Calculated properties

| Compound | Space group | Case | Theory | Remark | Result |
|---|---|---|---|---|---|
| BiCa4Se2I | I4/mmm | - | PET-OMat-S (machine-learned potential) | - | average volume per atom 30.7 Å³ per atom |
| TaVWRu intermetallic | P4mm | uniaxial [110] strain of -1.5% | r²SCAN | - | lowest zone-center optical phonon frequency (negative if imaginary) 119.5 cm-1 |
| cobalt bismuth telluride CoBiTe | Pmn21 | - | r²SCAN | - | calculated band gap 0.00 eV |
| TiAl3 | P63/mmc | - | EAM (force field) | - | average volume per atom 17.3 Å³ per atom |
| Ge2SiN4 | Fd-3m | +3% biaxial strain in the (111) plane, other dimensions held | DD-RSH-CAM | - | calculated minimum direct band gap 3.131 eV |
| MnHfCl6 | R-3 | - | PBEsol | doubtful | harmonic mean of the directional hole effective masses 1.160 m₀ |
| GaSiO3 | P-31m | - | DD-RSH-CAM | - | calculated minimum direct band gap 7.131 eV |
| SrCaMgAsBi | Cmc21 | - | PET-OMAD-S (machine-learned potential) | - | E_form -0.94 eV/atom |
| AlIn4PAs4 | R3m | - | r²SCAN+rVV10 | - | E_form -0.39 eV/atom |
| lanthanum scandium nitride LaSc5N6 | P-3m1 | - | HSE06 | - | calculated band gap 0.48 eV |
| BiHgOS | C2 | - | MACE-MPA-0 (machine-learned potential) | - | E_form -0.69 eV/atom |
| Y3AuZn2 intermetallic | P-3m1 | - | PET-OMAD-S (machine-learned potential) | - | E_form -0.53 eV/atom |
| titanium tin nitride Ti2SnN | R-3m | - | HISS | - | average volume per atom 14.4 Å³ per atom |
| BaSi2 | P4332 | +2% biaxial strain in the (111) plane | LDA | - | lowest zone-center optical phonon frequency (negative if imaginary) 51.22 cm-1 |
| Ta3Rh5 intermetallic | Amm2 | - | r²SCAN | - | mass per unit volume 14.51 g/cm³; mean nearest-neighbor separation 2.687 Å; a-axis length 4.493 Å; b 5.607 Å; cell length c 9.605 Å; average distance from the Ta site to its 12 nearest neighbors 2.788 Å |
| InGa4P5 | I-4m2 | - | HSE06 | - | calculated band gap 2.22 eV |
| Hf4AsPTe4 | C2/m | - | rev-vdW-DF2 | - | density of states N(E) averaged over approximately EF ± 0.4 eV 0.339 states/eV per atom |
| Cd2ZnC3N6 | C2/m | +1% (010) biaxial strain | optPBE-vdW | - | average volume per atom 12.9 Å³ per atom |
| Cd3MgSeTe3 | R3m | - | HSE06 | - | a-axis length 4.540 Å; cell length c 44.51 Å; mass per unit volume 5.162 g/cm³; mean nearest-neighbor separation 2.760 Å; shortest Cd nearest-neighbour distance 2.668 Å; distance from cadmium to the furthest atom in its first coordination sphere 2.838 Å |
| cadmium mercury telluride Cd4HgTe5 | I-4 | - | PBEsol | - | second-order elastic constant C13 35.84 GPa; second-order elastic constant C33 52.76 GPa; second-order elastic constant C44 19.97 GPa; Hill-averaged Poisson ratio 0.347; polycrystalline longitudinal elastic wave velocity vl 3.107 km/s; transverse sound velocity vt of the polycrystalline aggregate 1.505 km/s |
| MnMg3Se2Te2 | R3m | - | TM | not the ground state | calculated band gap 0.51 eV |
| FeCoAl2 | Fm-3m | at 5 GPa | r²SCAN | without LO-TO splitting | maximum zone-center phonon frequency (no LO-TO splitting) 393 cm-1 |
| SnSiO4 | P2221 | - | PBEsol | without LO-TO splitting | maximum zone-center phonon frequency (no LO-TO splitting) 1039 cm-1 |
| Mn4Rh4BiSb3 | P-43m | - | HSE06 | - | E_form -0.52 eV/atom |